Simulation summary

PtAg intermetallic (space group P3̄m1, No. 164) | DFT (r2SCAN) | calculated bandgap energy: 0.0 eV
Pb5S2Se2Te (space group R3m) | optB88-vdW | calculated bandgap energy: 0.5 eV
CsAuCdSe₂ (cesium gold cadmium selenide) (space group Cmme, No. 67), biaxially strained by +0.75% in the (001) plane | PBEsol+D3 | calculated bandgap energy: 1.6 eV
RhZnCu₄ intermetallic (space group F4̄3m, No. 216), constrained to the RhAuCu₄ lattice | DFT (r2SCAN) | calculated bandgap energy: 0.0 eV